First-principles data

formula, space group, functional, result
Cs2HgO2, No. 139, r²SCAN+rVV10, average on-site force constant of Cs 37 N/m; average on-site force constant of Hg 257 N/m; average on-site force constant of O 136 N/m
B2 ScRh, -, r²SCAN, average on-site force constant of Sc 135 N/m; average on-site force constant of Rh 120 N/m